DFT results

| crystal | symmetry | theory | orbital-resolved DOS at E$_F$ for Mo 4d (eV⁻¹ per Mo atom) | orbital-resolved DOS at E$_F$ for Cr 3d (eV⁻¹ per Cr atom) | orbital-resolved DOS at E$_F$ for Ni 3d (eV⁻¹ per Ni atom) | orbital-resolved DOS at E$_F$ for Ru 4d (eV⁻¹ per Ru atom) |
|---|---|---|---|---|---|---|
| orthorhombic MoCrNiRu | Pmmm, #47 | DFT (r2SCAN) | 0.49 | 0.75 | 0.40 | 0.53 |